First-principles data

Hf4Zr2TiCrN4 (Imm2) was studied in r2SCAN meta-GGA, where its average bond length from Cr to its 3 closest atoms equals 2.078 Å.